DFT results

the MnCl(CO)₂⁻ + CO dissociation channel of gas-phase MnCl(CO)₃⁻ was studied in ωB97M-V//ωB97X-D3(BJ) (remark: not checked against measurements; the double hybrid and the other functionals disagree; a ground state's spin is unsure; spin-contaminated), where its dissociation energy at 0 K equals 0.89 eV. Within LAK on r2SCAN geometries, an In atom (bonded to 5 O and 1 H; to 6 O without the defect; 2.03 Å from the defect) at an O vacancy holding two H (charge 0; as two H on metals; the missing O was bonded to 3 In; nearest metals In at 1.9 Å, In at 2.1 Å, In at 2.1 Å, In at 3.7 Å and In at 3.7 Å) in amorphous In-Ga mixed oxide with a molar In-to-Ga ratio of 3:1 (remark: such values missed their lab check, which had only other elements; a learned potential made the glass) is found to have a quadrupole coupling C_Q of ¹¹⁵In of -132 MHz. Within r2SCAN meta-GGA, Sn_Al at the (101̄0) IDB* inversion domain boundary in AlN (aluminum nitride) [P6₃mc, hexagonal] (q = +1) is found to have a Bader charge of Sn (on the site nearest the fault plane) of 2.06 e, a distance from Sn to its nearest atom (on the site nearest the fault plane) of 2.012 Å, a Bader charge of Sn (far from the fault) of 2.06 e and a distance from Sn to its nearest atom (far from the fault) of 2.027 Å. F on C's site in 4H-SiC [P63mc] (4H polytype, charge +2, spin 1/2, on the quasi-cubic site of C, about Cs symmetry, nucleus: Si with 4 C at 1.87 to 1.91 Å, 2.88 Å from the atom with the most spin, mean of 2 alike) was studied in DD-PBE0 on HSE06 geometries (remark: this charge is never the stable one; rough, as it's sensitive to the k-mesh; the isotropic part lacks core polarization), where its isotropic ²⁹Si hyperfine coupling a equals -29.4 MHz and its axial ²⁹Si hyperfine coupling b (A∥ = a + 2b) equals -1.23 MHz. the gas-phase dissociative electron attachment e⁻ + MoMe → Mo + CH3⁻ was studied in B2GP-PLYP-D3(BJ)//ωB97X-D3(BJ) (remark: not checked against measurements), where its thermochemical threshold energy at 0 K equals 2.15 eV. Within r2SCAN meta-GGA, wurtzite AlN with silicon substituted on 6.25% of cation sites and a compensating cation-vacancy concentration of 2.08% of cation sites ((0001) film, -3% biaxial strain, one Al₄₄Si₃N₄₈ SQS) (remark: the same calculation in r2SCAN+rVV10 missed its lab check) is found to have an electromechanical coupling kt² of 2.7 %. Within r2SCAN meta-GGA, an ordered alloy with Ga substituting for 1 of 16 Si atoms in Si (silicon) [Fd3̄m, cubic] (cell formula Si₁₅Ga, SG F4̄3m, charge 0, tensile axis [111], other σij = 0) (remark: not checked against measurements; earlier instabilities weren't tested) is found to have an ideal tensile strength (first peak of the true stress) of 20.8 GPa, an engineering tensile strain at the peak stress of 20 % and a change in the ideal tensile strength from the pure host's of -2.6 %. a-Al₂O₃/a-InGaZn₄O₇ interface with a nearby oxygen vacancy (0.1 Å into the amorphous Al2O3 from interface 1, total charge +1, reaction: H in the O vacancy → the vacancy + H on a nearby anion) was studied in r2SCAN + harmonic transition-state theory (remark: one path at one site in one model; only H's modes are counted; no tunnelling; not checked against measurements), where its kinetic isotope effect on the forward rate, hydrogen over deuterium (at 125 °C) equals 1.6, its kinetic isotope effect on the forward rate, hydrogen over deuterium (at 400 °C) equals 1.5, its kinetic isotope effect on the reverse rate, hydrogen over deuterium (at 125 °C) equals 4.9 and its kinetic isotope effect on the reverse rate, hydrogen over deuterium (at 400 °C) equals 2.7. Within r2SCAN meta-GGA, a freestanding (0001) thin film (t = 1.11 nm) of MoP (molybdenum phosphide) [P6̄m2, hexagonal] (7 atomic layers thick, Mo-terminated top and bottom, top side covered with 5.5 ordered F adatoms per nm²) (remark: magnetic here, unlike the bulk, perhaps spuriously) is found to have a relaxed interlayer spacing (layers 1 and 2 from the top) of 1.423 Å, a relaxed interlayer spacing (layers 2 and 3 from the top) of 1.667 Å and a relaxed interlayer spacing (layers 3 and 4 from the top) of 1.604 Å. a substitutional nitrogen impurity (N_O) in amorphous In-Ga-Zn-O of composition In:Ga:Zn = 1:1:4 (O site with initial bond lengths O–Zn 1.87, 1.92, 1.93 Å and O–In 2.24 Å, Fermi level at the CBM, chemical potentials from ½N₂ and ½O₂) was studied in HSE06 (relaxed in HSE06) (remark: a learned potential made the glass; not checked against measurements, and a related check on crystals missed; one site in one model), where its formation energy (charge +1) equals 5.47 eV, its formation energy (charge 0) equals 4.87 eV and its formation energy (charge -1) equals 4.18 eV. A C atom (in C7H5O2Ru; bonded to O and Ru, and to 3 Ru of the surface; one of 2 alike) of reacted RuCpEt(CO)2 (split into C7H5O2Ru (on Ru) and C2H5 (on Ru)) on Ru(0001)-(2×2) with 0.25 ML of O in hcp sites (adsorption density 0.99 nm⁻²) was studied in PBEsol ΔSCF on r2SCAN+rVV10 geometries (remark: not checked against measurements; other products may be lower), where its core-level C 1s binding-energy shift (relative to C bonded to O and Ru in gaseous RuCpEt(CO)2, after adding the adsorbate-free surface's work function) equals -1.63 eV. Within r2SCAN with HSE06 band edges, a Fe substitutional on Ba in tetragonal perovskite barium titanate (remark: the perfect host is probably unstable at 0 K; this method missed its lab check on levels) is found to have a zero phonon line (hole capture at charge 0) of 2.20 eV, a relaxation energy (hole capture at charge 0) of 1.70 eV, a mean phonon energy (hole capture at charge 0) of 41 meV, a lower bound on the Huang Rhys factor (hole capture at charge 0) of 41.7 and a classical barrier to nonradiative capture (hole capture at charge 0) of 0.04 eV. Within r2SCAN+rVV10, the etch step CF3I(g) → CF3 (on 1 O and 1 Zr) + I (on 2 Zr) (CF3I breaking its C-I bond) on clean (1̄11) face of ZrO₂ in the monoclinic phase (simulation cell of 1.33 nm²) is found to have a highest occupied level of the slab (before the step, relative to vacuum) of -6.88 eV, a lowest unoccupied level of the slab (before the step, relative to vacuum) of -2.72 eV and a change in the cell's outward dipole (at the transition state, from the surface before the step) of -0.20 e Å. the dissociative attachment process e + MoCl₃ → Cl⁻ + MoCl₂ in the gas phase was studied in CCSD(T)//ωB97X-D3(BJ) (remark: not checked against measurements), where its thermochemical threshold energy at 0 K equals 0.41 eV. The reaction O-[C3H7Cl2Si]* + MoO2Cl2 → O-MoOCl2(O[C3H7Cl2Si])* at a full inhibitor layer of trichloro(propyl)silane (bound by Si(nPr)Cl3 + H* → SiC3H7Cl2* + HCl; 2.7 per nm²) on amorphous Al2O3 with 7.2 OH per nm² (1.11 nm² cell) was studied in r2SCAN+rVV10 (remark: an unconfirmed saddle; one patch of a glass that a learned potential made; the slab has a lower form), where its reacting Si-O distance at the transition state (shorter of two) equals 1.70 Å, its reacting Si-O distance at the transition state (longer of two) equals 2.19 Å and its reacting Mo-O distance at the transition state equals 1.92 Å. An In atom (bonded to 5 O; 3.48 Å from the defect) at an O vacancy holding one H (charge +1; as H on metal; the missing O was bonded to 4 Zn; nearest metals Zn at 1.8 Å, Zn at 1.8 Å, Zn at 2.4 Å, Zn at 2.9 Å and Zn at 3.1 Å) in amorphous In-Zn mixed oxide with a molar In-to-Zn ratio of 1:5 was studied in r2SCAN meta-GGA (remark: such values missed their lab check, which had only other elements; a learned potential made the glass), where its quadrupole coupling C_Q of ¹¹⁵In equals -228 MHz and its field-gradient asymmetry η equals 0.37. the Mg + Mn system (two neutral atoms in free space) (zero of energy at infinitely separated atoms, lowest electronic state obtained) was studied in scalar-relativistic r2SCAN (remark: not checked against measurements), where its interaction energy (1 Å apart) equals 61.42 eV, its interaction energy (1.1 Å apart) equals 39.62 eV, its interaction energy (1.2 Å apart) equals 26.06 eV, its interaction energy (1.3 Å apart) equals 17.56 eV, its interaction energy (1.4 Å apart) equals 12.13 eV and its interaction energy (1.5 Å apart) equals 8.630 eV. Within r2SCAN meta-GGA, monoclinic ZrO₂, space group P21/c, doped with ytterbium (12.5% of cation sites) and containing 3.12% compensating oxygen vacancies (zero external stress, random alloy modelled by one Zr₂₈Yb₄O₆₂ SQS) is found to have a mean static permittivity (at fixed strain) of 19.2, a lowest principal static permittivity (at fixed strain) of 16.3, a middle principal static permittivity (at fixed strain) of 20.3 and a highest principal static permittivity (at fixed strain) of 20.9. Within PBE0-D3(BJ)//ωB97X-D3(BJ), the gas-phase electron-impact dissociative ionization e + CuClBr → CuCl⁺ + Br + 2e (remark: not checked against measurements) is found to have a thermochemical threshold energy at 0 K of 12.28 eV. Within PBE0-D3(BJ), the gas-phase reaction W(OEt)6 → W(OH)(OEt)5 + C2H4 is found to have a magnitude of the transition state's imaginary frequency of 1434 cm-1, a C-H distance in the transition state (breaking bond) of 1.269 Å, a O-C distance in the transition state (breaking bond) of 2.111 Å and a O-H distance in the transition state (forming bond) of 1.461 Å. the surface reaction HCl_ads + O_ads → OH_ads + Cl_ads on Mo(321) was studied in r2SCAN+rVV10//rev-vdW-DF2 (remark: not checked against measurements), where its reaction energy (each species adsorbed separately) equals -2.15 eV. Within PBEsol + dilute-defect thermodynamics, Rh2Si [Pnma] (0.2 at.% excess Rh) (remark: the same calculation in r2SCAN missed its lab check on diffusion in compounds; a lower path may exist) is found to have an effective activation energy at 300 °C of diffusion by the Si vacancy, formation plus migration (along c) of 3.90 eV, an effective activation energy at 300 °C of diffusion by the Rh antisite-vacancy pair, formation plus migration (along c) of 3.59 eV and an effective activation energy at 300 °C of diffusion by the divacancy, formation plus migration (along c) of 3.90 eV. gaseous AlH3(PMe3) (name: trihydrido(trimethylphosphine)aluminium) was studied in ωB97X-D3(BJ), where its Al-H distance (center to ligand) equals 1.606 Å, its Al-P distance equals 2.430 Å, its H-Al-H angle equals 117 degrees and its H-Al-P angle equals 100 degrees. hcp Ca [P63/mmc] ((10-10) top surface, current in that plane and perpendicular to [-12-10], single crystal with fully diffuse surfaces) was studied in r2SCAN + a Boltzmann size-effect model (remark: not checked against measurements), where its square-wire resistivity at 295 K (5 nm wide) equals 27.1 μΩ cm, its square-wire resistivity at 295 K (10 nm wide) equals 17.3 μΩ cm and its square-wire resistivity at 295 K (20 nm wide) equals 12.1 μΩ cm. Mg-Sn co-doped h-BN-like AlN (12.5% Mg, 12.5% Sn of cation sites), constrained to be planar (zero external stress, random alloy modelled by one Al₃₆Mg₆Sn₆N₄₈ SQS) was studied in HSE06 on r2SCAN+rVV10 geometries (remark: not checked against measurements), where its energy relative to the wurtzite phase equals 215.3 meV per formula unit. the gas-phase dissociative ionization e⁻ + Si(nPr)(OMe)2 → Si(OMe)2 + nPr⁺ (rearranged) + 2 e⁻ was studied in B2GP-PLYP-D3(BJ)//ωB97X-D3(BJ) (remark: not checked against measurements), where its thermochemical threshold energy at 0 K equals 8.72 eV. Within RPBE ΔSCF on r2SCAN+rVV10 geometries, an O atom (in C4H10AlO; bonded to C and Al, and to Al of the surface) of reacted AlMe2(OiPr) (split into C4H10AlO (on Al and Ru) and CH3 (on Ru)) on bare RuAl(110) (coverage 1.00 per nm²) (remark: its lab check passed, but had no case like this; other products may be lower) is found to have a core-level O 1s binding energy (from the Fermi level, calibrated to one measured line) of 531.47 eV. Within r2SCAN+rVV10, the (101̄0) 180° domain wall in wurtzite Al₀.₄₁₇Ga₀.₅₈₃N (IDB* boundary (zigzag), random-alloy model with 216 sites, one configuration only) is found to have a lattice constant a (of a single domain) of 3.145 Å and a lattice constant c (of a single domain) of 5.099 Å. Within HSE06 ΔSCF on r2SCAN+rVV10 geometries, an S atom (in C2H5S; bonded to C, and to Ga of the surface) of reacted EtSH (split into C2H5S (on Ga) and H (on N)) on bare GaN (101̄0) substrate (adsorption density 1.01 nm⁻²) (remark: not checked against measurements; other products may be lower) is found to have a core-level S 2p3/2 binding-energy shift (relative to S bonded to H and C in gaseous EtSH) of -2.73 eV. the gas-phase dissociative ionization e⁻ + MoCp(allyl)(CO) → MoCp(CO)⁺ + allyl + 2 e⁻ was studied in B2GP-PLYP-D3(BJ)//ωB97X-D3(BJ) (remark: not checked against measurements; a ground state's spin is unsure), where its thermochemical threshold energy at 0 K equals 10.11 eV. gaseous InCl3 was studied in r2SCAN+rVV10, where its dimerisation energy (per dimer, negative if bound) equals -1.41 eV. Within HSE06 hybrid DFT, an O vacancy with added 2 F near the interface of amorphous Al2O3 on amorphous InGaZnO4 (2.0 Å into the amorphous Al2O3 from interface 1) (remark: one site in one model; not checked against measurements) is found to have a binding energy (positive if bound) relative to 2 free F atoms (charge 0 before and after) of 10.26 eV.